{"formula": "Zr6AuAg", "sg": "Pm-3, #200", "case": "point defect Zn_Ag, sublattice concentration 1/4", "xc": "PET-OMat-S (machine-learned potential)", "substitution energy [eV]": -0.44}
{"formula": "La2HfO5", "sg": "Cmcm", "case": "Zr substituting for La, 1 in 8", "xc": "r²SCAN", "substitution energy [eV]": 1.63}
{"formula": "PbO2", "sg": "Pnma, #62", "case": "point defect Si_Pb, sublattice concentration 1/8", "xc": "r²SCAN", "substitution energy [eV]": -4.23}
{"formula": "NiCuSn2", "sg": "Pmma", "case": "Zn substituting for Ni, 1 in 8", "xc": "HSE06", "remark": "doubtful: it includes the strain energy of another functional's geometry", "substitution energy [eV]": 0.80}
{"formula": "Lu3TlC", "sg": "Pm-3m", "case": "Cl substituting for C, 1 in 8", "xc": "r2SCAN+SOC", "remark": "doubtful: it includes the strain energy of another functional's geometry", "substitution energy [eV]": 0.44}
{"formula": "stannite Cu2CdSiTe4", "sg": "I-42m", "case": "Zn substituting for Cu, 1 in 8", "xc": "AM05", "remark": "doubtful: it includes the strain energy of another functional's geometry", "substitution energy [eV]": 0.08}
{"formula": "Ta2W2Se7Te", "sg": "Pm, #6", "case": "point defect Fe_Ta (next to 5 Se and 1 Te), sublattice concentration 1/4", "xc": "BEEF-vdW", "remark": "doubtful: it includes the strain energy of another functional's geometry", "substitution energy [eV]": 1.77}
{"formula": "gamma2-Mn5Al8", "sg": "R3m, #160", "case": "point defect Ir_Al (next to 9 Al and 3 Mn), sublattice concentration 1/16", "xc": "PBEsol", "substitution energy [eV]": -2.05}
{"formula": "Ag2W2O7", "sg": "P-1, #2", "case": "point defect Mo_W (5-fold site), sublattice concentration 1/8", "xc": "vdW-DF2", "remark": "doubtful: it includes the strain energy of another functional's geometry", "substitution energy [eV]": 0.62}
{"formula": "Ni4Cu3Al", "sg": "Pmm2", "case": "Hg substituting for Al, 1 in 4", "xc": "HSE06", "substitution energy [eV]": 2.28}
{"formula": "rock-salt HfC", "case": "point defect Br_C, sublattice concentration 1/16", "xc": "GAM", "substitution energy [eV]": 2.66}
{"formula": "PdAl", "sg": "P213", "case": "Co substituting for Al, 1 in 16", "xc": "PBEsol", "substitution energy [eV]": 2.59}